Calculated properties

According to DFT-r2SCAN, a Zn atom (with a share of the trapped electrons; neighbours O at 2.00, 2.02 and 2.09 Å; nearest metal In at 2.70 Å; 4.98 Å from the defect) at interstitial H (charge -1; as a hydroxyl; nearest metals Zn at 2.5 Å, Zn at 2.5 Å, In at 2.7 Å, Ga at 2.7 Å and Zn at 3.2 Å) in amorphous In-Ga-Zn oxide (In:Ga:Zn = 2:1:3) (remark: a learned potential made the glass; it may ionize in a larger cell; metals trap two of the electrons, and in HSE06 such forms are almost never as stable as charge +1) has a gain of s electrons in the atom's sphere (relative to the same atom without the defect) of 0.06.
According to DFT-r2SCAN, an O atom (bonded to 2 In and 2 Zn; 3.26 Å from the defect) at interstitial H (charge +1; as a hydroxyl; nearest metals Zn at 2.5 Å, Zn at 2.5 Å, In at 2.7 Å, In at 2.7 Å and In at 2.7 Å) in amorphous phase of In-Ga-Zn-O with 1:1:2 cation stoichiometry (remark: not checked against measurements; a learned potential made the glass; includes a lasting rearrangement of the glass; without the cell's charged background, about 0.2 eV higher per unit of positive charge; with the core hole its sign may differ) has an initial-state O 1s binding-energy shift (relative to its element's mean in the defect-free film) of -0.25 eV and an initial-state O 1s binding-energy shift (relative to the same atom without the defect) of 0.06 eV.
At the HSE06 ΔSCF on r2SCAN geometries level, the metal atom (of those within 4 Å) whose 1s level changes most at interstitial H (charge +1) in amorphous In-Ga-Zn oxide (In:Ga:Zn = 2:2:1) (remark: not checked against measurements; a learned potential made the glass; some sites include a lasting rearrangement of the glass) shows a scatter (1σ) of the core-level Zn 2p binding-energy shift (over 11 sites where that is Zn) of 0.31 eV.
At the G0W0@ωB97X-D3(BJ)//ωB97X-D3(BJ) level, gaseous MgS (name: magnesium monosulfide) (remark: not checked against measurements) shows a binding energy of occupied level 2 (counted from the highest, with levels of like energy grouped) of 9.2 eV and a binding energy of occupied level 3 (counted from the highest, with levels of like energy grouped) of 18.3 eV.
According to DD-PBE0 on HSE06 geometries, $\mathrm{Ir_{i}}$ in beta-Si$_3$N$_4$ (charge +1, spin 1, about S6 symmetry, nucleus: Ir with 6 N at 2.46 Å and 6 Si at 2.81 Å, part of the defect and with the most spin) has a net spin on the atom (in its Voronoi cell) of 1.569 electrons.
At the ωB97X-D3(BJ) level, the transition state of the gas-phase protolysis Mo((CH3)3CN)2Cl2 + HI → Mo((CH3)3CN)2ClI + HCl (singlet path) shows a H-Cl distance (forming bond) of 1.66 Å and a H-Cl Mayer bond order (forming bond) of 0.32.
At the RPBE on r2SCAN geometries level, Be diffusion via vacancies in Ti$_2$AlN [P6$_3$/mmc] (Al-site substitutional–vacancy pair, vacancy also on the Al site) (remark: the same calculation in r2SCAN missed its lab check) shows an activation energy of diffusion at a fixed vacancy concentration of 0.76 eV.
According to DFT-r2SCAN, regular Si–O bond near the interface between amorphous SiO$_2$ and amorphous Hf$_{0.5}$Zr$_{0.5}$O$_2$ on top of it (1.5 Å into the amorphous SiO2 from interface 1, total charge 0, reaction: Si-O + H2 → Si-H + H-O) (remark: one path at one site in one model; not checked against measurements) has a forward barrier of 0.74 eV, a reverse barrier of 0.84 eV and a reaction energy (final less initial state) of -0.10 eV.
According to DFT-r2SCAN, an O atom (bonded to 4 In; 3.57 Å from the defect) at an O vacancy (charge 0; the missing O was bonded to 4 In; nearest metals In at 1.8 Å, In at 1.9 Å, In at 2.3 Å, In at 2.8 Å and Zn at 3.8 Å) in amorphous In-Ga-Zn oxide (In:Ga:Zn = 3:1:1) (remark: not checked against measurements; a learned potential made the glass; the structure isn't a minimum in HSE06; includes a lasting rearrangement of the glass; with the core hole its sign may differ) has an initial-state O 1s binding-energy shift (relative to its element's mean in the defect-free film) of -0.27 eV and an initial-state O 1s binding-energy shift (relative to the same atom without the defect) of -0.47 eV.
At the HSE06 on r2SCAN geometries level, an O atom (bonded to 2 In and 1 Ga; 3.94 Å from the defect) at an O vacancy holding two H (charge 0; as two H on metals; the missing O was bonded to 1 In, 1 Ga and 1 Zn; nearest metals Zn at 2.1 Å, Ga at 2.2 Å, In at 2.6 Å, Ga at 2.8 Å and Zn at 3.1 Å) in amorphous phase of In-Ga-Zn-O with 1:4:1 cation stoichiometry (remark: such values missed their lab check; a learned potential made the glass) shows a quadrupole coupling C_Q of ¹⁷O of 5.82 MHz.
According to DFT-HSE06, Cl on O's site in α-Ga2O3 [R-3c] (charge +1) has a distance from Cl to Ga (the 2 nearest Ga) of 2.22 Å, a stretching force constant between Cl and Ga (the 2 nearest Ga) of 7.7 eV/Å², a distance from Cl to Ga (the 3rd to 4th nearest Ga) of 2.37 Å and a stretching force constant between Cl and Ga (the 3rd to 4th nearest Ga) of 3.8 eV/Å².
At the rev-vdW-DF2 on r2SCAN+rVV10 geometries level, the reaction In-O + HBr → In-Br + H-O of one molecule with one In-O bond in InGaZnO$_4$ (amorphous) (minimum over the sampled bonds of this type) (remark: the same calculation in r2SCAN+rVV10 missed its lab check on reaction energies; a learned potential made the glass; the search is unsure in glasses with a metal; includes a lasting rearrangement of the glass) shows a reaction energy (from the free gas and the empty glass, negative if favourable) of 0.08 eV.
According to DFT-HSE06, interstitial H near the Si(001)/Si$_2$N$_2$O interface (interface 1, 1.0 Å deep in Si, 1 bonded Si neighbours when charged +1, 1 when charged -1) (remark: one site in one model; one charge is only metastable; includes a wider rearrangement of the stack; its depth differs with its charge; this method missed its lab check) has a transition level above valence band of Si (+1/-1) of 2.04 eV, a transition level below conduction band of Si (+1/-1) of -0.91 eV, a transition level above valence band of amorphous Si2N2O (+1/-1) of 3.54 eV and a transition level below conduction band of amorphous Si2N2O (+1/-1) of 1.47 eV.
At the r2SCAN+rVV10 level, the reaction Ge-Se + HCl → Ge-Cl + H-Se of one molecule with one Ge-Se bond in amorphous GeSe (at one 2.4 Å bond picked as typical, with the attacked Ge bonded to 2 Se and 2 Ge, and the leaving Se to 2 Ge at an angle of 96° to the bond) (remark: a learned potential made the glass) shows a calculated gap of the cell at Γ (before the molecule comes) of 0.94 eV and a calculated gap of the cell at Γ (with the molecule beside it, before it reacts) of 0.93 eV.
At the PBEsol ΔSCF on r2SCAN+rVV10 geometries level, a Cl atom (bonded to Cl) of intact adsorbed Cl2 on amorphous HfO$_2$ with 6.7 F atoms/nm² (adsorption density 0.84 nm⁻²) (remark: not checked against measurements; one small patch, and a learned potential made the glass; the surface is metastable, as it has a lower form; less sure, as electrons probably drifted into a level that the hole pulls down) shows a core-level Cl 2p3/2 binding-energy shift (relative to Cl bonded to Cl in gaseous Cl2) of -1.63 eV.
At the rev-vdW-DF2 level, AlH(CH$_3$)$_2$ on γ-TiAl(110), Al-terminated, precovered with I (7.3 nm⁻²) (periodic surface cell of 1.37 square nanometres) (remark: this method missed its lab check on clean surfaces; the surface itself rearranges; the layer rearranges into a lower form than its reference; an adsorbed state may be short-lived; the layer has a lower arrangement that the search missed; the search may have missed a lower arrangement of the layer; may include a further rebuilding of the surface; it binds differently on the clean surface) shows a change in adsorption energy from the clean surface (positive if weaker) of 0.52 eV.